First-principles data

| compound | symmetry | case | method | remark | result |
|---|---|---|---|---|---|
| SSeZn2 | P3m1 | under biaxial strain of +1% in the (0001) plane | PET-OMAD-S (machine-learned potential) | - | volume 21.1 Å³/atom |
| CY3 | R-3c | - | DFT (r2SCAN) | doubtful | ρ(300 K) 272.1 uOhm cm |
| GeSiC | Imm2 | +1.5% uniaxial strain along [100] | GFN1-xTB (tight binding) | doubtful: the gap is so narrow that the bands may be crossed or inverted | calculated minimum direct energy gap 0.067 eV |
| SiTaZr | P-62m | keeping the ZrMoSi lattice | OFR2 | - | near-Fermi-level density of states (DOS, window half-width ≈ 0.2 eV) 0.976 states/eV per atom |
| hexagonal Pd2Si | - | - | DFT-PBEsol | - | near-Fermi-level density of states (DOS, window half-width ≈ 0.2 eV) 0.205 states/eV per atom |
| AlAs4Ga3 | P3m1 | - | PET-OMAD-S (machine-learned potential) | - | formation enthalpy -0.34 eV/atom |
| MgNb2S6 | C2/m | - | MACE-MPA-0 (machine-learned potential) | doubtful: it relaxed to a cell whose proportions differ from the given one's by over 8% | volume 26.0 Å³/atom |
| BaMnOS | P2_1/m | (010)-plane biaxial strain: +2%, cell clamped out of plane | hybrid DFT (HSE06) | - | ω_max(Γ) of the simulation cell 642.9 cm^-1; largest on-site spin moment 4.067 μ_B; strain energy 7.224 meV atom⁻¹; mean in-plane stress (negative in compression) 2.672 GPa |